Crystal  Space group  Case  Functional  Remark  Energy of substitution [eV]
SrRh2P2  I4/mmm  As substituting for P, 1 in 10  PET-OMat-S (machine-learned potential)  -  0.38
rhombohedral Mg₃S₂Se₅Zn₄  R3m, #160  Sb_{S} (next to 4 Zn), 1 in 6  r2SCAN+rVV10  doubtful: it includes the strain energy of another functional's geometry  2.90
tetragonal bismuth oxyselenide  I4/mmm, #139  Ag_{Bi}, 1 in 10  PBEsol+D3  doubtful: it includes the strain energy of another functional's geometry  3.85
hexagonal AlCTaTi  P6̄m2, #187  S_{C}, 1 in 8  rMS-RPBEl  doubtful: it includes the strain energy of another functional's geometry  1.59
triclinic Ag₃Mg₃Zn₂  P1̄, #2  Pd_{Ag} (8-fold site), 1 in 12  r2SCAN  doubtful: it includes the strain energy of another functional's geometry  -1.13
stannite Cu₂GeHgTe₄  -  Zn_{Hg}, 1 in 4  PBEsol  -  -0.39
monoclinic Ir₂La₅O₁₂  C2/m, #12  Ru_{Ir}, 1 in 4  r2SCAN+rVV10  doubtful: it includes the strain energy of another functional's geometry  -1.39
rhombohedral ordered Cd₀.₂₅Hg₀.₇₅Se₀.₇₅Te₀.₂₅  R3m, #160  Bi_{Hg}, 1 in 12  BEEF-vdW  doubtful: it includes the strain energy of another functional's geometry  0.16
α-lead dioxide  -  Cl_{O}, 1 in 16  PBEsol  -  0.92
TiRu3RhAl3  P4mm  Mn substituting for Ti, 1 in 4  r2SCAN+rVV10  doubtful: it includes the strain energy of another functional's geometry  1.42
trigonal zinc oxide  P3m1, #156  Ga_{Zn} (site 6 of 6), 1 in 18  AM05  doubtful: it includes the strain energy of another functional's geometry  -0.08
Ta3Al2C  P4132  Zn substituting for Al, 1 in 8  PET-OMat-S (machine-learned potential)  -  0.30
rocksalt barium polonide  -  Sr_{Ba}, 1 in 16  PBEsol  -  0.22
tetragonal Co₂GaSc₃  P4/mmm, #123  Ni_{Co}, 1 in 8  PBEsol  -  -0.26
beta-Y2Si2O7  C2/m  Pb substituting for Si, 1 in 6  LDA  doubtful: it includes the strain energy of another functional's geometry  8.13
trigonal AlC₂Nb₂W  P3m1, #156  Mo_{W} (3-fold site), 1 in 8  HSE06  doubtful: the cells may differ in a second way, such as a distortion that only some of them made, so their differences needn't come from the stated change  -0.45
6R-TaSe2  R3m  Te substituting for Se (site 1 of 4), 1 in 16  r2SCAN+D3(BJ)  doubtful: the cells may differ in a second way, such as a distortion that only some of them made, so their differences needn't come from the stated change  0.78
tetragonal BaCaZn  P4/nmm, #129  Ag_{Zn}, 1 in 8  PET-OMat-S (machine-learned potential)  -  -0.09
Sc5CCl8  C2/m  N substituting for Cl (site 2 of 4), 1 in 16  r2SCAN  -  1.37
Bi2Ge3O9  P63/m  W substituting for Ge, 1 in 6  LDA  doubtful: it includes the strain energy of another functional's geometry  -0.07
monoclinic ordered Cs₂Cd₀.₅Zn₀.₅Pb  C2/m, #12  Au_{Cd}, 1 in 4  BEEF-vdW  doubtful: it includes the strain energy of another functional's geometry  -0.06
orthorhombic ClEuO₃Se  Pnma, #62  Ga_{Se}, 1 in 4  r2SCAN  doubtful: the run may have ended in a false, metastable or unconverged electronic or spin state  0.41
rhombohedral PbS₂Sn  R3̄m, #166  Ga_{Sn}, 1 in 8  LDA  doubtful: it includes the strain energy of another functional's geometry  0.37
KBa2BiO5  Immm  P substituting for O (next to 1 Bi), 1 in 20  r2SCAN+D3(BJ)-ATM  -  4.72